formula	symmetry	method	calculated band gap [eV]
Fr5OsO6	C2/m	HSE	1.23
SrVHTeO6	P2_1/c	HSE	4.67
Cs2CuCl2F4	I4/mmm	HSE	2.69
BaCdBe2Cl8	R-3	HSE	5.62
Ca2NiO4	I4/mmm	HSE	0.00
Tl2AgAlF6	Fm-3m	HSE	4.91
Y10In3Bi3	P-62m	r²SCAN	0.00
ScRuRhSi	F-43m	HSE	0.00